First-principles data

BiInSe2 (R-3m) was studied in r²SCAN+rVV10, where its net magnetic moment equals 0.00 μB per atom. Within DFT (r2SCAN), Zr₅Mg₂O₁₂ (No. 1) is found to have a net magnetic moment of 0.00 μB per atom.